First-principles data

Q: What does r²SCAN give for an O atom (bonded to 1 In and 3 Zn at 2.01 to 2.19 Å) in InGaZnO4 quenched into the amorphous state at 270 K ps⁻¹ (melt-quench model no. 5, without defects) (remark: such values missed their lab check; a learned potential made the glass)?
A: The ¹⁷O QCC (C_Q) is -2.17 MHz and the EFG tensor asymmetry is 0.56.